Simulation summary

TiCo4Au (space group F-43m, no. 216), Nb_Ti, 1 of 4 replaced / r²SCAN (remark: doubtful) / energy of substitution: 0.51 eV
Cd2Zn4S3Te3 (space group P3m1, no. 156), Hg_Cd (next to 3 S and 1 Te), 1 of 8 replaced / MACE-MPA-0+D3(BJ) (machine-learned potential) / energy of substitution: 0.85 eV
TlAu3O6 (space group C2/m, no. 12), Mn_Au (site 2 of 2), 1 of 9 replaced / rVV10 / energy of substitution: -3.52 eV
MgYSc4 (space group P4/mmm, no. 123), La_Y, 1 of 4 replaced / r²SCAN+SOC / energy of substitution: 0.04 eV
CdAl2SnO6 (space group P-3m1, no. 164), Bi_Cd, 1 of 4 replaced / r²SCAN (remark: doubtful) / energy of substitution: 0.01 eV
ordered BaMg2In0.5Ga1.5 (space group P-4m2, no. 115), Cd_Mg (site 2 of 3), 1 of 16 replaced / PBEsol / energy of substitution: -0.14 eV
Sc7Te (space group Cmcm), P substituting for Te, 1 in 4 / HSE06 (remark: doubtful: it includes the strain energy of another functional's geometry) / energy of substitution: -0.47 eV
ordered In0.125Al0.875P0.5As0.5 (space group Pm, no. 6), Ge_P (site 2 of 4), 1 of 16 replaced / r²SCAN+D3(BJ)+SOC (remark: doubtful: it includes the strain energy of another functional's geometry) / energy of substitution: 2.53 eV